DFT results

| Compound | Space group | Case | Method | Theoretical energy band gap [eV] | experimental value |
|---|---|---|---|---|---|
| CoSe | - | sheet, two layers, turned 180°, Se over Co | HSEsol | 0.0 | - |
| tetragonal OsMnSn4 | I422 | - | r2SCAN | 0.0 | - |
| Mg2Zn4S4TeSe | Cm | - | HSE03 | 1.8 | - |
| monoclinic UAs2O6 | C2/m | - | rVV10 | 1.6 | - |
| hexagonal VSn | P6/mmm | - | r2SCAN | 0.0 | - |
| cubic IrSn2 | Fm-3m | - | LDA | 0.0 | band gap 0 eV (a metal, no gap) |
| orthorhombic MgRuZn | Amm2 | - | PBEsol+DMFT | 0.0 | - |
| orthorhombic ScInN2 | Cmmm | (1,1) superlattice | GW (G0W0@HSE06) | 2.6 | - |